{"formula": "TeAsI", "sg": "P2₁/m, #11", "case": "two-dimensional structure, 1L", "xc": "HISS+SOC", "calculated energy band gap [eV]": 1.66}
{"formula": "Ta₅WC₆ (tantalum tungsten carbide)", "sg": "C2/m, #12", "case": "(110) face, 8.9 Å thick layer", "xc": "optPBE-vdW", "calculated energy band gap [eV]": 0.00}